Computed values

amorphous SiO₂ surface carrying 4.1 × 10¹⁴ OH/cm², band of the symmetric C-H stretch of CH3 bonded to N (4 modes per cell) at the reacting site before the step O-H* + O-Hf(C5H5)(NMe2)2* → (O)2Hf(C5H5)(NMe2)* + HNMe2 (earlier: HfCp(NMe2)3 binds at O-H and loses NMe2 as HNMe2), lateral cell size 1.5 nm²; PBEsol (remark: not checked against measurements; one small patch, and a learned potential made the glass; rough, from few k-points); infrared intensity (per cell, summed over both in-plane directions): 270 km/mol
clean Si(111)-2×2 with adatoms, band of the scissor of SiH2 bonded to C and Si (one mode per cell) at the reacting site after the step SiH3CH3(g) → SiH2CH3* + H* (at an adatom and the nearest rest atom (bare Si and bare Si)), lateral cell size 1.5 nm²; r2SCAN+rVV10 (remark: not checked against measurements; this method's intensities are noisy on Si and Ge, and weak ones by twofold or more; the product may have lower forms); infrared intensity (per cell, field normal to the surface): 3.0 km/mol